crystal; case; functional; remark; result
anatase TiO2 with 1 Pb for Ti and 2 interstitial H in 16 formula units; lowest arrangement found, stress-free, space group C2, the ideal anatase cell's axes a ≤ b, single domain at 0 K and fixed strain; LDA; the same calculation in r2SCAN+rVV10 missed its lab check; "permittivity between fields of ±1 MV/cm (along b) 39.4; polarization induced by 1 MV/cm (along b, in the stiffer sense) 3.38 μC/cm²; energy density stored at 1 MV/cm (along b, in the stiffer sense) 1.68 J/cm³; polarization induced by 1 MV/cm (along b, in the softer sense) 3.42 μC/cm²; energy density stored at 1 MV/cm (along b, in the softer sense) 1.71 J/cm³"
SiO2 on the (001) surface of Si0.75Ge0.25 constrained in plane to the silicon lattice; "O atom (bonded to 2 Si at 1.64 to 1.66 Å with an angle of 161°; 2.6 Å from the defect's centre; 2.9 Å into the amorphous SiO2 from the interface) at an O vacancy (charge 0; 2.2 Å into the amorphous SiO2 from the interface) in a stack"; HSE; "one small model of the interface; the alloy is an ordered stand-in"; intrinsic-atomic-orbital (IAO) charge of O (ground state) -0.91 e
hydroxylated α-Al2O3(0001), with 15.3 bridging OH per nm²; "band of the antisymmetric N-C stretch of CH3 bonded to N (mixed with the bend of OH bonded to two Al; rock of CH3 bonded to N; one mode per cell) at the reacting site before the step O-H* + O-SiMe2(NMe2)* → (O)2SiMe2* + HNMe2 (earlier: SiMe2(NMe2)2 binds at O-H and loses NMe2 as HNMe2), 1.4 nm² cell"; GGA-PBEsol; "not checked against measurements; rough, from few k-points"; infrared intensity (per cell, summed over both in-plane directions) 180 km/mol
Si0.5Ge0.5(100)-(2×1), with one H on each dimer atom, then modified (added O: 6.5 per nm²); recoil ejection of O from the surface, kick along the outward normal to the O atom, which has 2 O-Si bonds to the surface and lies 1.21 Å below the highest atom, 1.22 nm² cell at 0 K; r²SCAN molecular dynamics; not checked against measurements; "threshold recoil energy 11.7 eV; ratio of the threshold recoil energy to the frozen-atom removal energy 1.29"